Relaxed structures from a DFT study of these cases:
- the reaction GaCl3* + en(g) → GaCl3(en)* (en = ethylenediamine) at a top Ga atom (originally bonded to 3 O) on bare β-Ga2O3(010)
- the reaction GaCl3(en)* + 3 H* (on O) → Ga vacancy holding 3 H + GaCl3(en)(g) (en = ethylenediamine) at a top Ga atom (originally bonded to 3 O) on bare β-Ga2O3(010)
- the reaction Ga* + 3 HCl(g) + en(g) → Ga vacancy holding 3 H + GaCl3(en)(g) (en = ethylenediamine) at a top Ga atom (originally bonded to 3 O) on bare β-Ga2O3(010)
- the etch reaction 1/2 Ga2O3(s) + 3 HCl(g) + en(g) → GaCl3(en)(g) + 1.5 H2O(g) (en = ethylenediamine) of bulk Ga2O3 (C2/m)
- a top Ga atom (originally bonded to 3 O) carrying 3 Cl (the surface has 3 H on its O atoms) on bare β-Ga2O3(010)
- a top Ga atom (originally bonded to 3 O) carrying 3 Cl and 1 en (the surface has 3 H on its O atoms; en = ethylenediamine) on bare β-Ga2O3(010)

They can include metastable forms and reference structures, such as a clean host or a free molecule. Learned potentials proposed many of the starting structures, and made any amorphous part.

A slab (C2Cl3Ga48H11N2O72), relaxed in r2SCAN+rVV10 with the first 40 atoms held:
138
Lattice="11.595 0 0 -2.9132 11.8541 0 0 0 27.5" pbc="T T F"
O 1.456 0.069 6.014
O 7.253 0.069 6.014
O 1.499 3.641 6.036
O 7.296 3.641 6.036
O 4.134 3.983 6
O 9.931 3.983 6
O -1.263 7.878 6
O 4.535 7.878 6
O 1.372 8.219 6.035
O 7.17 8.219 6.035
O 1.416 11.791 6.014
O 7.213 11.791 6.014
Ga 1.415 1.8 6.404
Ga 7.213 1.8 6.404
Ga -0.049 4.481 6.366
Ga 5.748 4.481 6.366
Ga 2.92 7.38 6.366
Ga 8.718 7.38 6.366
Ga 1.456 10.06 6.404
Ga 7.253 10.06 6.404
Ga 4.34 0.983 7.488
Ga 10.137 0.983 7.488
Ga 3.006 4.064 7.471
Ga 8.803 4.064 7.471
Ga -0.135 7.796 7.471
Ga 5.663 7.796 7.471
Ga -1.469 10.877 7.488
Ga 4.329 10.877 7.488
O 0.099 5.854 7.574
O 5.896 5.854 7.574
O 2.772 6.006 7.574
O 8.57 6.006 7.574
O 0.068 2.008 7.723
O 5.866 2.008 7.723
O 2.818 2.07 7.684
O 8.616 2.07 7.684
O 0.053 9.79 7.684
O 5.85 9.79 7.684
O 2.803 9.852 7.722
O 8.6 9.852 7.722
O 4.178 4.079 9.037
O 4.299 0.013 9.114
O 1.556 3.869 9.102
O 7.363 3.886 9.092
O 9.983 4.068 9.059
O -1.297 7.801 9.088
O 4.498 7.814 9.064
O 7.124 7.989 9.142
O -1.419 11.827 9.11
O 4.368 11.813 9.129
O 7.169 11.84 9.066
Ga 1.338 1.883 9.235
Ga 7.134 1.878 9.225
Ga 0.008 4.914 9.177
Ga 5.803 4.913 9.188
Ga 8.68 6.938 9.201
Ga 2.874 6.971 9.181
O 1.312 8 9.152
Ga 7.347 9.946 9.238
Ga 1.552 9.965 9.244
Ga 2.977 4.05 10.511
Ga 8.768 4.025 10.528
Ga 4.329 1.026 10.647
Ga 10.114 1.003 10.556
O 2.764 2.035 10.648
O 8.57 2.06 10.615
Ga -0.122 7.82 10.607
Ga 5.681 7.833 10.564
O 0.136 1.846 10.722
O 5.926 1.914 10.681
O 0.02 5.902 10.695
O 5.864 5.933 10.686
O 8.712 5.944 10.729
O 2.799 5.964 10.679
O 0.132 9.811 10.715
O 5.923 9.832 10.732
O 8.533 10.023 10.732
Ga -1.428 10.846 10.66
Ga 4.342 10.831 10.694
O 2.734 9.979 10.766
O 1.53 3.842 12.027
O 7.349 3.941 12.007
O 4.219 3.998 11.971
O 10.042 3.753 12.115
O 4.429 7.902 12.076
O 7.173 7.995 12.1
O 7.347 0.054 12.25
O 9.933 0.17 12.245
Ga -0.022 4.841 12.231
O -1.312 7.946 12.168
O 1.355 7.995 12.201
O -1.332 11.804 12.241
O 4.331 0.083 12.272
Ga 1.399 1.873 12.274
Ga 7.023 1.997 12.279
Ga 5.765 4.926 12.282
Ga 2.895 6.895 12.299
Ga 8.729 6.961 12.317
Ga 1.526 9.998 12.269
Ga 7.409 9.98 12.295
H 5.393 11.839 12.49
Ga 10.135 1.821 13.182
Ga 2.937 4.107 13.337
Ga 8.636 4.211 13.407
Ga 5.753 7.674 13.385
Ga 0.006 7.602 13.518
Ga 4.413 1.354 13.641
O 5.841 2.376 13.595
O 0.189 1.991 13.727
O 2.826 2.288 13.695
O -0.167 5.815 13.689
Ga -1.488 10.71 13.732
O 8.548 2.392 13.806
O 2.819 5.828 13.755
O 5.771 5.942 13.773
O 8.605 5.926 13.796
O 8.515 9.911 13.763
O 5.863 9.459 13.893
O 0.094 9.705 13.876
O 2.592 9.829 13.88
H 3.512 10.121 13.95
H 6.496 9.625 14.605
H 0.748 0.897 14.807
N 1.354 0.147 15.241
H 2.243 0.62 15.399
Ga 1.429 9.808 15.425
Cl 0.954 7.533 15.647
Cl 4.496 0.403 15.679
H 8.801 10.694 16.321
C -2.09 11.505 16.528
H -0.831 9.155 16.641
N -0.208 9.915 16.906
H 0.268 0.449 17.028
Cl 2.973 9.709 17.046
C -0.987 11.045 17.458
H 0.381 9.532 17.645
H 2.62 0.008 17.661
H -1.443 10.752 18.408

A slab (C2Cl3Ga48H11N2O72), relaxed in r2SCAN+rVV10 with the first 40 atoms held:
138
Lattice="11.595 0 0 -2.9132 11.8541 0 0 0 27.5" pbc="T T F"
O 1.456 0.069 6.014
O 7.253 0.069 6.014
O 1.499 3.641 6.036
O 7.296 3.641 6.036
O 4.134 3.983 6
O 9.931 3.983 6
O -1.263 7.878 6
O 4.535 7.878 6
O 1.372 8.219 6.035
O 7.17 8.219 6.035
O 1.416 11.791 6.014
O 7.213 11.791 6.014
Ga 1.415 1.8 6.404
Ga 7.213 1.8 6.404
Ga -0.049 4.481 6.366
Ga 5.748 4.481 6.366
Ga 2.92 7.38 6.366
Ga 8.718 7.38 6.366
Ga 1.456 10.06 6.404
Ga 7.253 10.06 6.404
Ga 4.34 0.983 7.488
Ga 10.137 0.983 7.488
Ga 3.006 4.064 7.471
Ga 8.803 4.064 7.471
Ga -0.135 7.796 7.471
Ga 5.663 7.796 7.471
Ga -1.469 10.877 7.488
Ga 4.329 10.877 7.488
O 0.099 5.854 7.574
O 5.896 5.854 7.574
O 2.772 6.006 7.574
O 8.57 6.006 7.574
O 0.068 2.008 7.723
O 5.866 2.008 7.723
O 2.818 2.07 7.684
O 8.616 2.07 7.684
O 0.053 9.79 7.684
O 5.85 9.79 7.684
O 2.803 9.852 7.722
O 8.6 9.852 7.722
O 4.189 4.075 9.042
O 4.292 0.018 9.11
O 10.096 0.001 9.083
O 1.567 3.888 9.105
O 7.368 3.889 9.12
O 9.987 4.082 9.06
O -1.313 7.778 9.079
O 4.501 7.779 9.08
O 1.302 7.971 9.126
O -1.426 11.847 9.087
O 4.379 11.838 9.113
Ga 1.334 1.905 9.236
Ga 7.123 1.897 9.245
Ga 0.014 4.925 9.19
Ga 5.808 4.911 9.172
Ga 8.665 6.926 9.211
Ga 2.866 6.956 9.192
O 7.118 7.976 9.154
Ga 7.341 9.945 9.244
Ga 1.535 9.955 9.231
Ga 2.994 4.025 10.518
Ga 8.808 4.032 10.548
Ga 4.312 1.037 10.64
Ga 10.119 1.059 10.56
O 2.754 2.062 10.648
Ga -0.143 7.815 10.589
Ga 5.679 7.831 10.592
Ga -1.442 10.825 10.586
Ga 4.348 10.804 10.628
O 0.14 1.907 10.713
O 5.908 1.938 10.708
O 8.557 2.079 10.65
O 0.043 5.915 10.712
O 2.844 5.931 10.7
O 5.884 5.928 10.682
O 8.648 5.94 10.749
O 0.105 9.771 10.655
O 5.911 9.791 10.666
O 2.741 9.939 10.698
O 8.532 9.967 10.744
O 4.27 3.934 12.003
O 1.521 3.875 12.098
O 7.303 3.854 12.138
O 10.046 3.912 12.095
O 4.467 7.843 12.125
O 4.254 0.046 12.206
O 10.005 0.137 12.165
Ga 5.794 4.913 12.209
O -1.325 7.886 12.173
O 1.428 7.962 12.167
O -1.364 11.792 12.175
O 4.352 11.852 12.19
Ga 1.331 1.86 12.307
Ga 6.997 1.915 12.323
Ga -0.014 4.937 12.307
Ga 2.919 6.864 12.312
O 7.15 7.972 12.269
Ga 1.586 9.969 12.266
Ga 7.356 10.056 12.312
Ga 8.706 6.926 12.367
H 3.716 11.383 12.806
H 4.979 10.066 13.193
Ga 2.944 4.023 13.339
Ga 10.153 1.502 13.373
Ga 8.714 4.122 13.42
Ga -1.476 10.435 13.404
Ga 0.089 7.725 13.519
Ga 5.704 7.89 13.538
O 5.853 9.823 13.54
O 2.964 10.091 13.529
O 0.101 9.639 13.617
Ga 4.315 1.146 13.702
O 2.835 2.227 13.682
O 5.926 1.881 13.82
O 0.18 1.963 13.764
O 8.612 2.306 13.833
O 3.101 5.76 13.788
O 8.572 5.842 13.82
O 0.057 5.948 13.787
O 5.679 5.946 13.764
O 8.495 9.984 13.798
H 4.704 5.846 14.016
H 5.112 11.059 14.907
H 6.936 0.446 15.105
Ga 2.845 9.951 15.311
N 4.36 11.412 15.505
Cl 1.065 11.779 15.617
Cl 1.432 8.107 15.681
Cl 4.815 8.122 15.666
C 4.819 11.544 16.891
H 8.164 0.673 17.087
H 5.591 10.789 17.059
N 2.959 10.06 17.401
H 5.828 0.255 17.733
H 3.462 9.227 17.697
H 2.011 9.993 17.756
C 3.638 11.3 17.824
H 3.971 11.24 18.862

A slab (C2Cl3Ga48H11N2O72), relaxed in r2SCAN+rVV10 with the first 40 atoms held:
138
Lattice="11.595 0 0 -2.9132 11.8541 0 0 0 27.5" pbc="T T F"
O 1.456 0.069 6.014
O 7.253 0.069 6.014
O 1.499 3.641 6.036
O 7.296 3.641 6.036
O 4.134 3.983 6
O 9.931 3.983 6
O -1.263 7.878 6
O 4.535 7.878 6
O 1.372 8.219 6.035
O 7.17 8.219 6.035
O 1.416 11.791 6.014
O 7.213 11.791 6.014
Ga 1.415 1.8 6.404
Ga 7.213 1.8 6.404
Ga -0.049 4.481 6.366
Ga 5.748 4.481 6.366
Ga 2.92 7.38 6.366
Ga 8.718 7.38 6.366
Ga 1.456 10.06 6.404
Ga 7.253 10.06 6.404
Ga 4.34 0.983 7.488
Ga 10.137 0.983 7.488
Ga 3.006 4.064 7.471
Ga 8.803 4.064 7.471
Ga -0.135 7.796 7.471
Ga 5.663 7.796 7.471
Ga -1.469 10.877 7.488
Ga 4.329 10.877 7.488
O 0.099 5.854 7.574
O 5.896 5.854 7.574
O 2.772 6.006 7.574
O 8.57 6.006 7.574
O 0.068 2.008 7.723
O 5.866 2.008 7.723
O 2.818 2.07 7.684
O 8.616 2.07 7.684
O 0.053 9.79 7.684
O 5.85 9.79 7.684
O 2.803 9.852 7.722
O 8.6 9.852 7.722
O 4.189 4.075 9.043
O 4.286 0.02 9.11
O 1.567 3.893 9.1
O 7.359 3.881 9.124
O 9.983 4.082 9.057
O -1.315 7.776 9.079
O 4.502 7.787 9.079
O 1.3 7.973 9.125
O 4.38 11.823 9.13
O -1.43 11.852 9.085
O 7.184 11.85 9.078
Ga 1.334 1.91 9.234
Ga 0.011 4.924 9.187
Ga 5.807 4.911 9.175
Ga 8.665 6.923 9.21
Ga 2.866 6.963 9.187
O 7.117 7.978 9.15
Ga 7.342 9.945 9.234
Ga 1.537 9.957 9.231
Ga 7.118 1.882 9.256
Ga 10.116 1.06 10.548
Ga 2.991 4.032 10.516
Ga 8.8 4.018 10.54
Ga 4.299 1.034 10.644
O 2.748 2.073 10.645
O 8.557 2.075 10.642
Ga -0.149 7.815 10.594
Ga 5.684 7.834 10.587
O 0.099 9.773 10.65
Ga -1.436 10.831 10.584
O 0.129 1.922 10.704
O 5.907 1.912 10.726
O 0.028 5.912 10.709
O 2.841 5.94 10.695
O 5.867 5.93 10.685
O 8.625 5.927 10.742
O 5.926 9.8 10.697
O 2.733 9.944 10.701
O 8.545 9.958 10.724
Ga 4.346 10.805 10.671
O 4.258 3.946 12.01
O 1.501 3.889 12.091
O 10.021 3.905 12.097
O 4.435 7.893 12.101
O 4.219 0.049 12.209
O 10.012 0.127 12.151
O 7.261 3.83 12.156
Ga 5.781 4.927 12.22
O -1.352 7.871 12.165
O 1.39 7.955 12.155
O 7.122 7.977 12.232
O -1.385 11.816 12.166
O 4.364 11.829 12.233
Ga 1.31 1.882 12.302
Ga -0.04 4.94 12.304
Ga 2.896 6.887 12.297
Ga 1.568 9.975 12.262
Ga 7.361 10.049 12.257
Ga 6.953 1.88 12.362
Ga 8.676 6.919 12.353
H 3.836 11.262 12.878
Ga 10.124 1.506 13.349
Ga 2.922 4.042 13.333
Ga 8.68 4.114 13.412
Ga -1.463 10.496 13.425
Ga 0.052 7.724 13.519
Ga 5.64 7.938 13.506
O 2.91 10.058 13.535
O 0.078 9.639 13.591
Ga 4.257 1.129 13.721
O 2.803 2.247 13.67
O 6.018 9.802 13.736
O 0.149 1.966 13.756
O 8.58 2.293 13.825
O 3.079 5.784 13.775
O 8.523 5.836 13.807
O 0.021 5.944 13.786
O 5.638 6 13.755
O 8.507 10.009 13.785
O 5.881 1.845 13.859
H 4.657 5.887 13.994
H 6.736 9.848 14.396
H 6.71 0.45 14.9
H 5.002 11.179 15.073
Ga 2.832 9.873 15.301
N 4.138 11.523 15.491
Cl 0.912 11.799 15.615
Cl 1.287 8.112 15.706
Cl 4.635 8.125 15.65
C 7.196 0.113 16.878
H 8.156 0.599 17.065
H 6.409 0.845 17.068
N 2.912 10.021 17.391
H 2.899 9.072 17.75
H 4.962 10.085 17.697
H 2.057 10.484 17.687
C 4.117 10.766 17.803
H 4.053 11.086 18.845

A slab (C2Cl3Ga48H11N2O72), relaxed in r2SCAN+rVV10 with the first 40 atoms held:
138
Lattice="11.595 0 0 -2.9132 11.8541 0 0 0 27.5" pbc="T T F"
O 1.456 0.069 6.014
O 7.253 0.069 6.014
O 1.499 3.641 6.036
O 7.296 3.641 6.036
O 4.134 3.983 6
O 9.931 3.983 6
O -1.263 7.878 6
O 4.535 7.878 6
O 1.372 8.219 6.035
O 7.17 8.219 6.035
O 1.416 11.791 6.014
O 7.213 11.791 6.014
Ga 1.415 1.8 6.404
Ga 7.213 1.8 6.404
Ga -0.049 4.481 6.366
Ga 5.748 4.481 6.366
Ga 2.92 7.38 6.366
Ga 8.718 7.38 6.366
Ga 1.456 10.06 6.404
Ga 7.253 10.06 6.404
Ga 4.34 0.983 7.488
Ga 10.137 0.983 7.488
Ga 3.006 4.064 7.471
Ga 8.803 4.064 7.471
Ga -0.135 7.796 7.471
Ga 5.663 7.796 7.471
Ga -1.469 10.877 7.488
Ga 4.329 10.877 7.488
O 0.099 5.854 7.574
O 5.896 5.854 7.574
O 2.772 6.006 7.574
O 8.57 6.006 7.574
O 0.068 2.008 7.723
O 5.866 2.008 7.723
O 2.818 2.07 7.684
O 8.616 2.07 7.684
O 0.053 9.79 7.684
O 5.85 9.79 7.684
O 2.803 9.852 7.722
O 8.6 9.852 7.722
O 4.183 4.085 9.048
O 10.001 4.083 9.016
O -1.354 7.797 9.021
O 4.287 0.013 9.117
O 10.103 0.013 9.115
O 1.564 3.876 9.115
O 7.349 3.873 9.1
O 4.498 7.801 9.091
O 1.292 7.991 9.124
O 7.109 8.003 9.146
O -1.413 11.828 9.121
O 4.35 11.804 9.127
Ga 1.34 1.884 9.248
Ga 0.019 4.913 9.182
Ga 5.806 4.915 9.175
Ga 8.628 6.936 9.18
Ga 2.872 6.967 9.184
Ga 1.538 9.968 9.192
Ga 7.138 1.865 9.271
Ga 7.332 9.975 9.261
Ga 2.984 4.032 10.524
Ga 8.806 3.988 10.477
Ga -0.201 7.811 10.483
O 2.782 2.073 10.649
O 8.607 2.07 10.564
Ga 5.701 7.854 10.613
O 0.051 9.779 10.647
Ga 4.309 1.024 10.658
Ga 10.117 1.026 10.656
O 0.158 1.842 10.737
O 0.067 5.95 10.677
O 5.862 5.946 10.675
O 8.626 5.903 10.67
O 2.848 5.962 10.695
O 5.897 9.797 10.694
O 2.704 9.943 10.729
Ga 4.326 10.795 10.67
Ga -1.481 10.914 10.708
O 5.931 1.844 10.761
O 8.533 10.005 10.772
O 4.234 4.015 12.023
O 10.073 3.967 11.97
O 7.253 3.79 12.064
O 1.506 3.935 12.072
O -1.359 7.859 12.051
Ga 1.347 9.959 12.084
Ga 5.798 4.906 12.194
O 4.531 7.878 12.202
O 1.487 8.016 12.19
O 7.217 7.973 12.17
O 1.384 11.836 12.247
O 4.408 11.808 12.247
O 1.608 0.01 12.29
O 9.948 0.042 12.266
Ga -0.02 4.979 12.286
Ga 2.974 6.899 12.288
Ga 8.7 6.855 12.27
Ga 1.226 1.939 12.365
Ga 7.476 9.978 12.372
Ga 6.887 1.857 12.469
H 5.351 11.705 12.51
Ga 8.749 3.972 13.26
Ga 2.923 4.142 13.354
Ga -0.017 7.745 13.357
O 8.513 2.214 13.633
Ga 5.8 7.866 13.604
Ga 4.103 1.146 13.72
Ga 10.073 1.22 13.734
O 0.021 2.064 13.735
O 2.726 2.37 13.704
O 8.563 5.697 13.688
O 6.038 5.932 13.731
O 0.202 9.573 13.661
O 5.687 1.919 13.85
O 3.006 5.877 13.809
O 0.01 6.016 13.775
O 8.764 10.149 13.826
H 7.032 5.821 13.933
O 6.299 9.647 13.904
Ga -1.155 10.84 13.871
O 2.972 0.063 14.891
H 4.225 9.791 14.907
H 3.859 7.083 14.983
N 4.593 7.757 15.257
Ga 7.588 9.84 15.337
H 2.476 0.7 15.426
Cl 9.578 0.315 15.695
Cl 7.911 7.592 15.655
C 4.062 9.071 15.71
H 2.989 8.988 15.896
H 5.15 7.292 15.97
Cl -2.257 10.491 16.695
C 4.704 9.593 16.988
N 6.192 9.582 17.008
H 4.375 10.625 17.11
H 6.537 8.682 17.331
H 6.518 10.267 17.684
H 4.337 9.025 17.849

A slab (C2Cl3Ga48H11N2O72), relaxed in r2SCAN+rVV10 with the first 40 atoms held:
138
Lattice="11.595 0 0 -2.9132 11.8541 0 0 0 27.5" pbc="T T F"
O 1.456 0.069 6.014
O 7.253 0.069 6.014
O 1.499 3.641 6.036
O 7.296 3.641 6.036
O 4.134 3.983 6
O 9.931 3.983 6
O -1.263 7.878 6
O 4.535 7.878 6
O 1.372 8.219 6.035
O 7.17 8.219 6.035
O 1.416 11.791 6.014
O 7.213 11.791 6.014
Ga 1.415 1.8 6.404
Ga 7.213 1.8 6.404
Ga -0.049 4.481 6.366
Ga 5.748 4.481 6.366
Ga 2.92 7.38 6.366
Ga 8.718 7.38 6.366
Ga 1.456 10.06 6.404
Ga 7.253 10.06 6.404
Ga 4.34 0.983 7.488
Ga 10.137 0.983 7.488
Ga 3.006 4.064 7.471
Ga 8.803 4.064 7.471
Ga -0.135 7.796 7.471
Ga 5.663 7.796 7.471
Ga -1.469 10.877 7.488
Ga 4.329 10.877 7.488
O 0.099 5.854 7.574
O 5.896 5.854 7.574
O 2.772 6.006 7.574
O 8.57 6.006 7.574
O 0.068 2.008 7.723
O 5.866 2.008 7.723
O 2.818 2.07 7.684
O 8.616 2.07 7.684
O 0.053 9.79 7.684
O 5.85 9.79 7.684
O 2.803 9.852 7.722
O 8.6 9.852 7.722
O 4.185 4.083 9.046
O 10.001 4.082 9.016
O -1.354 7.797 9.019
O 4.289 0.011 9.113
O 10.097 0.016 9.115
O 1.563 3.871 9.112
O 7.351 3.875 9.098
O 4.498 7.803 9.09
O 1.29 7.992 9.123
O 7.107 8.008 9.148
O -1.411 11.821 9.132
O 4.35 11.804 9.128
Ga 1.342 1.877 9.247
Ga 0.021 4.912 9.182
Ga 5.806 4.916 9.178
Ga 8.627 6.94 9.177
Ga 2.871 6.972 9.178
Ga 1.534 9.968 9.192
Ga 7.142 1.866 9.266
Ga 7.337 9.978 9.259
Ga 2.984 4.029 10.52
Ga 8.804 3.995 10.476
Ga -0.205 7.809 10.483
Ga 4.316 1.025 10.648
O 8.605 2.072 10.57
Ga 5.698 7.856 10.613
O 0.045 9.781 10.649
Ga 10.116 1.026 10.657
O 0.165 1.824 10.74
O 5.933 1.854 10.749
O 2.785 2.068 10.65
O 0.066 5.948 10.678
O 5.861 5.948 10.679
O 8.621 5.91 10.668
O 2.848 5.959 10.683
O 5.896 9.802 10.705
O 2.701 9.939 10.73
Ga 4.32 10.797 10.672
Ga -1.484 10.924 10.738
O 8.529 10.014 10.77
O 4.24 4.02 12.017
O 10.067 3.974 11.965
O -1.364 7.856 12.049
O 7.255 3.802 12.063
O 1.515 3.934 12.056
Ga 1.335 9.961 12.083
Ga 5.798 4.918 12.206
O 4.516 7.88 12.193
O 1.48 8.011 12.185
O 7.201 7.98 12.173
O 1.4 11.839 12.233
O 4.408 11.816 12.245
O 1.616 0.001 12.337
O 9.945 0.045 12.273
Ga -0.016 4.968 12.285
Ga 2.963 6.89 12.272
Ga 8.69 6.863 12.266
Ga 1.243 1.929 12.366
Ga 6.899 1.869 12.45
Ga 7.457 9.976 12.362
H 5.353 11.719 12.505
Ga 8.749 3.975 13.262
Ga 2.925 4.13 13.343
Ga -0.024 7.738 13.354
O 8.517 2.216 13.643
Ga 5.769 7.882 13.609
Ga 4.13 1.159 13.697
Ga 10.09 1.243 13.724
O 0.015 2.124 13.705
O 2.732 2.364 13.699
O 8.545 5.7 13.679
O 6.024 5.959 13.748
O 0.21 9.563 13.667
O 5.698 1.96 13.824
O 2.996 5.864 13.795
O 0.009 6.009 13.773
O 8.776 10.106 13.771
H 7.021 5.846 13.945
O 6.299 9.636 13.952
Ga -1.141 10.829 13.951
H 3.708 8.619 14.832
O 3.087 0.06 14.878
H 3.853 6.989 14.927
N 4.353 7.88 15.109
Ga 7.681 9.777 15.297
H 2.63 0.656 15.487
Cl 9.743 0.347 15.715
Cl 8.001 7.565 15.67
H 4.685 10.193 16.21
Cl -1.952 10.482 16.468
C 4.648 8.044 16.55
H 5.432 7.332 16.813
C 5.051 9.468 16.941
H 3.752 7.778 17.115
N 6.516 9.67 17.058
H 6.939 8.903 17.575
H 6.698 10.528 17.571
H 4.588 9.704 17.901

A slab (C2Cl3Ga48H11N2O72), relaxed in r2SCAN+rVV10 with the first 40 atoms held:
138
Lattice="11.595 0 0 -2.9132 11.8541 0 0 0 27.5" pbc="T T F"
O 1.456 0.069 6.014
O 7.253 0.069 6.014
O 1.499 3.641 6.036
O 7.296 3.641 6.036
O 4.134 3.983 6
O 9.931 3.983 6
O -1.263 7.878 6
O 4.535 7.878 6
O 1.372 8.219 6.035
O 7.17 8.219 6.035
O 1.416 11.791 6.014
O 7.213 11.791 6.014
Ga 1.415 1.8 6.404
Ga 7.213 1.8 6.404
Ga -0.049 4.481 6.366
Ga 5.748 4.481 6.366
Ga 2.92 7.38 6.366
Ga 8.718 7.38 6.366
Ga 1.456 10.06 6.404
Ga 7.253 10.06 6.404
Ga 4.34 0.983 7.488
Ga 10.137 0.983 7.488
Ga 3.006 4.064 7.471
Ga 8.803 4.064 7.471
Ga -0.135 7.796 7.471
Ga 5.663 7.796 7.471
Ga -1.469 10.877 7.488
Ga 4.329 10.877 7.488
O 0.099 5.854 7.574
O 5.896 5.854 7.574
O 2.772 6.006 7.574
O 8.57 6.006 7.574
O 0.068 2.008 7.723
O 5.866 2.008 7.723
O 2.818 2.07 7.684
O 8.616 2.07 7.684
O 0.053 9.79 7.684
O 5.85 9.79 7.684
O 2.803 9.852 7.722
O 8.6 9.852 7.722
O 4.184 4.077 9.046
O 9.999 4.084 9.015
O -1.349 7.795 9.023
O 4.289 0.014 9.115
O 10.098 0.016 9.119
O 1.566 3.871 9.106
O 7.348 3.871 9.101
O 4.5 7.811 9.089
O 1.293 7.994 9.122
O 7.109 8.011 9.149
O -1.411 11.818 9.132
O 4.349 11.802 9.129
Ga 1.343 1.875 9.239
Ga 0.02 4.911 9.182
Ga 5.804 4.913 9.173
Ga 8.629 6.943 9.176
Ga 2.874 6.976 9.176
Ga 1.534 9.97 9.194
Ga 7.143 1.863 9.27
Ga 7.337 9.98 9.262
Ga 2.981 4.035 10.518
Ga 8.802 3.992 10.476
Ga -0.194 7.802 10.486
O 8.611 2.067 10.57
Ga 5.7 7.858 10.611
O 0.045 9.782 10.649
Ga 4.317 1.023 10.655
Ga 10.122 1.023 10.667
O 0.167 1.83 10.724
O 2.779 2.06 10.658
O 0.067 5.94 10.68
O 8.61 5.911 10.664
O 2.861 5.966 10.68
O 5.855 5.95 10.669
O 5.897 9.805 10.712
O 2.701 9.946 10.734
Ga 4.321 10.8 10.677
Ga -1.485 10.919 10.737
O 5.937 1.847 10.759
O 8.524 10.015 10.778
O 1.541 3.951 12.034
O 4.244 4.009 12.011
O 10.05 3.996 11.961
O -1.36 7.853 12.048
O 7.265 3.795 12.064
Ga 1.335 9.957 12.086
Ga 5.803 4.903 12.182
O 4.509 7.889 12.195
O 1.47 8.004 12.165
O 7.199 7.979 12.177
O 1.383 11.835 12.239
O 4.428 11.82 12.249
O 9.966 0.056 12.304
Ga 1.265 1.937 12.335
Ga -0.01 4.948 12.289
Ga 2.959 6.896 12.273
Ga 8.693 6.865 12.257
O -1.329 11.846 12.347
Ga 7.454 9.977 12.374
Ga 6.904 1.865 12.464
H 5.376 11.732 12.504
Ga 8.75 3.988 13.272
Ga 2.933 4.134 13.34
Ga -0.018 7.726 13.352
O 0.005 2.249 13.612
Ga 5.755 7.871 13.596
Ga 4.119 1.148 13.709
Ga 10.123 1.294 13.731
O 8.52 2.224 13.657
O 2.735 2.367 13.698
O 8.557 5.723 13.693
O 6.055 5.934 13.706
O 0.214 9.552 13.666
O 5.695 1.935 13.836
O 3.004 5.871 13.794
O 0.019 5.999 13.772
O 8.778 10.035 13.789
H 7.06 5.837 13.898
Ga -1.152 10.799 13.942
O 6.299 9.623 13.961
O 3.038 0.055 14.884
H 3.894 6.936 14.937
N 4.67 7.528 15.29
Ga 7.687 9.66 15.316
H 2.569 0.665 15.469
H 3.961 9.483 15.604
Cl 10.077 0.601 15.813
H 5.283 6.887 15.789
Cl 7.877 7.504 15.87
C 4.214 8.6 16.197
Cl -1.973 10.337 16.496
H 5.775 10.804 16.538
H 3.304 8.27 16.703
N 6.243 9.952 16.84
C 5.236 8.955 17.27
H 5.763 8.06 17.604
H 6.807 10.225 17.643
H 4.693 9.365 18.125
